Calculated properties

crystal & space group & system & method & d_min(S-Ta) [Å] & d_min(S-N) [Å] & off-center displacement of S from the vacancy at the nearest ideal Ta site [Å] & shortest S–V_N distance [Å] \\
\hline
tantalum nitride & P-62m, No. 189 & diffusion of interstitial S, at the highest saddle along [001] from the kick-out minimum (S in the N site), S with 4 Ta and 2 N nearest neighbours, displaced Ta and N host atoms & r²SCAN & 2.19 & 2.39 & 1.31 & 1.4 \\